Nb<sub>3</sub>VO<sub>8</sub> [Pmmm]; GGA-PBEsol (remark: doubtful); average volume per atom 11 Å^3/atom
K<sub>2</sub>TaAlO<sub>6</sub> [Fm-3m], -1.5% strain applied along the [001] axis; LDA; average DOS within approximately ±0.2 eV of the Fermi level 0.591 states/eV per atom
Ga3Al2N4P [Cm]; SevenNet-0 (machine-learned potential); lowest zone-centre optic mode frequency (negative when imaginary) 97.36 cm^-1
Ti2VS2Se4 [P3m1]; r2SCAN+D3(BJ); magnetic moment 0.1 μ_B/atom
Li<sub>2</sub>MgI<sub>4</sub> [Cmmm]; ωB97X; calculated bandgap energy 8.8 eV
Ge5Si2 [R3m], at 3 GPa; LAK; calculated minimum direct energy gap 1.195 eV
C<sub>2</sub>I<sub>4</sub>O<sub>2</sub>Pt<sub>2</sub> [C2/c], +1.6% biaxial (010) strain at constant perpendicular cell length; rev-vdW-DF2; calculated bandgap energy 1.5 eV
KBa<sub>2</sub>BiO<sub>5</sub> [Immm], biaxially strained by -0.5% in the (010) plane; SG4 (remark: doubtful); hole effective mass (harmonic mean over directions) 1.791 m0
BeSrCaFeO<sub>6</sub> [F-43m]; HSE (remark: doubtful: it includes the strain energy of another functional's geometry); heat of formation -1.2 eV/atom
NbCrB2 [Amm2]; r²SCAN; heat of formation -0.5 eV/atom
NbNi<sub>2</sub> [I4/mmm]; PET-OMat-S (machine-learned potential); second-order elastic constant C<sub>44</sub> 77.42 GPa; isotropic Poisson ratio (VRH) 0.354
LiMoPO [Pmma], biaxially strained by +2.4% in the (100) plane; revTPSS; average DOS within approximately ±0.2 eV of the Fermi level 0.642 states/eV per atom
Ag<sub>2</sub>CdZn<sub>3</sub>Ga<sub>2</sub>S<sub>8</sub> [P1], +1.5% strain applied along the [010] axis; SevenNet-0 (machine-learned potential); average volume per atom 22 Å^3/atom
KLiZnO2 [C2/m]; r²SCAN; min. O–1NN distance 1.916 Å; longest center-to-vertex distance in the O coordination polyhedron 2.119 Å
La2O3 [Pnma]; optB88-vdW; calculated minimum direct energy gap 2.739 eV [measured: La2O3 (C-form, Ia-3): optical gap = 5.6 eV (film, onset of strong absorption, UV absorption edge)]
Mo6AgSe8 [R-3]; HSE; average DOS within approximately ±0.4 eV of the Fermi level 0.372 states/eV per atom